compound & functional & energy referenced to the starting point [eV] \\
\hline
Si: silicon with 3 O and 1 H added, in charge state +1, structure c5ba0c & PBEsol & 0.08 \\
HfO2: monoclinic HfO2 with 1 Si added, and 1 Hf and 2 O removed, in charge state +2, structure 4020b7 & PBEsol & -0.45 \\
Al2O3: α-Al2O3 with 1 Hf and 1 Mg added, and 3 Al removed, in charge state −1, structure 934268 & DFT-r2SCAN & -0.25 \\